First-principles data

Crystal & Space group & Functional & Remark & Formation energy [eV/atom] \\
\hline
Sr3SiS & No. 74 & vdW-DF & - & -1.20 \\
ordered MgAs0.5P3.5 & No. 1 & SCAN+rVV10 & doubtful: it includes the strain energy of another functional's geometry & -0.37 \\
CuC4NH3I & No. 2 & rev-vdW-DF2 & - & -0.07 \\
intermetallic SrMgPd & No. 62 & PET-MAD-S 1.6 (machine-learned potential) & - & -0.56 \\
Zn2SiF8 & No. 12 & HSE06 & - & -2.80 \\
intermetallic Pd6AgAlGa & No. 42 & MS2 & doubtful: it includes the strain energy of another functional's geometry & -0.48 \\
In5As3PSb & No. 1 & PBEsol & - & -0.17 \\
Ti2ZrHfS4Se4 & No. 12 & r2SCAN+D3(BJ) & - & -1.55 \\
CaCuO2 & Cmmm & r2SCAN & - & -1.90 \\
Nb2Ta2Li3CsS12 & No. 12 & HSE06 & - & -1.00 \\
Ca4K4AsP3 & No. 107 & MS0 & doubtful: it includes the strain energy of another functional's geometry & -0.89 \\
intermetallic YScCu2 & No. 123 & PET-OMat-S (machine-learned potential) & - & -0.26 \\